Calculated properties

crystal  symmetry  case  method  remark  result
rhombohedral LuAl3O6  R3  -  DFT-r2SCAN  -  energy of formation -3.37 eV per atom
monoclinic Cs2KTlF4  Cm  -  DFT (LDA)  -  hole mass (harmonic mean over directions) 0.902 m_e; energy of mixing from Cs3TlF4 and K3TlF4 in the R3m structure 34.80 meV/atom
Mg2Si2P3Sb  C2  -  DFT-r2SCAN  -  mean electron mass 0.32 electron masses
orthorhombic Li3BiTe4  Cmmm  -  r2SCAN+SOC  -  density of states within about 0.2 eV of the Fermi level 0.214 states/eV per atom
monoclinic CH4  C2/c  at 8 GPa  PBEsol+D3(BJ)  -  theoretical smallest direct gap 8.084 eV
tetragonal Sr2Mn2OTe2F2  I4/mmm  uniaxial strain ε = -1% along [110]  DFT-r2SCAN  -  lowest optical phonon at the zone centre (negative if imaginary) 69.82 cm⁻¹
1T-HfS2  P-3m1  (0001) in-plane biaxial strain of +0.75%  rev-vdW-DF2  -  lowest optical phonon at the zone centre (negative if imaginary) 146.3 cm⁻¹; mean lattice thermal conductivity at 300 K 11.35 W/(m K); lattice thermal conductivity across the c axis at 300 K 15.70 W/(m K); lattice thermal conductivity along the c axis at 300 K 2.645 W/(m K); mean lattice thermal conductivity at 300 K with a single isotope of each element 11.43 W/(m K)
ε-Au3In  -  (001) in-plane biaxial strain of +1.5%  DFT-HSE06  doubtful  energy relative to the unstrained cell 3.790 meV/atom
Ag2SI4  I4/m  -  DFT-r2SCAN  -  volume 34.8 Å³ per atom
Al2CO  P-4m2  -  r2SCAN+rVV10  -  hole mass (harmonic mean over directions) 0.695 m_e
hexagonal Nb2ZnC  P6_3/mmc  -  LAK  -  density of states within about 0.2 eV of the Fermi level 0.312 states/eV per atom
tetragonal MnFe5P  P4/mmm  -  DFT-PBEsol  doubtful  density 7.908 g/cm³; mean distance to the nearest neighbour 2.294 Å; lattice constant a 3.551 Å; lattice constant c 6.081 Å; mean distance from the Fe site to its first shell of neighbours 2.375 Å
tetragonal ordered ScMg0.5Zn0.5  P4/mmm  -  AM05  -  volume 20.6 Å³ per atom
tetragonal Mo2Ru  I4/mmm  -  DFT-r2SCAN  -  energy of formation 0.22 eV per atom
Cd2ZnSeTe2  C222  -  DFT-HSE06  -  theoretical band gap 0.88 eV
orthorhombic MgGa2S4  Cmcm  -  DFT-PBEsol  -  lowest optical phonon at the zone centre (negative if imaginary) -102.8 cm⁻¹